Compound & System & Method & Remark & Result \\
\hline
Mo substituting for Si at the coincidence interface of tetragonal MoSi2(110) with two sheets of graphene & a single antisite per 0.71 nm², commensurate at 4:13 surface unit cells, relative rotation 13.9°, graphene under 2.1% and 1.8% strain & RPBE+D4 & the same calculation in r2SCAN missed its lab check; an idealized interface, with no sites tried inside the graphene & Rice-Wang change in the work of separation per antisite atom (negative if embrittling) (antisite atom on the MoSi2 fracture surface) 0.20 eV \\
Si substituting for Ti at the metastable form of the coincidence interface of C54 TiSi2(001) with N-terminated wurtzite AlN(000-1) & 1 antisite per 0.79 nm², 4:9 surface-cell coincidence, twist 0.1°, AlN strain 2.5% and 1.9%, axes set so that a < b < c & r2SCAN & this method missed its lab check; an idealized interface, with no sites tried inside the AlN; the clean interface may be only metastable; the conductor would break within itself first & Rice-Wang change in the work of separation per antisite atom (negative if embrittling) (antisite atom on the TiSi2 fracture surface) -0.41 eV; change in the work of separation per area (antisite atom on the TiSi2 fracture surface) -0.08 J/m² \\